TaTi4Al5 (space group P4/mmm) by PBEsol -> energy of formation -0.38 eV per atom